Relaxed structures from a DFT study of the gas-phase protolysis SiCl(CH3)2(N(CH3)2) + HCl → SiCl2(CH3)(N(CH3)2) + CH4

They can include metastable forms and fragments. Learned potentials proposed many of the starting structures.

The reactants' complex (4 C, 2 Cl, 13 H, 1 N and 1 Si atoms, singlet), relaxed in ωB97X-D3(BJ):
21
pbc="F F F"
C -0.7 -1.8 -0.64
H -1.654 -1.359 -0.958
H -0.926 -2.667 0.002
H -0.154 -2.151 -1.533
N 0.082 -0.819 0.121
C 1.323 -1.403 0.642
H 1.851 -0.671 1.268
H 1.995 -1.726 -0.172
H 1.083 -2.274 1.272
Si 0.2 0.793 -0.566
C 1.089 1.9 0.619
H 1.049 2.937 0.249
H 2.148 1.627 0.734
H 0.599 1.863 1.605
C -1.493 1.398 -1.001
H -1.433 2.453 -1.313
H -2.151 1.332 -0.12
H -1.942 0.83 -1.828
Cl 1.319 0.652 -2.306
Cl -1.521 -0.352 2.535
H -0.764 -0.563 1.389
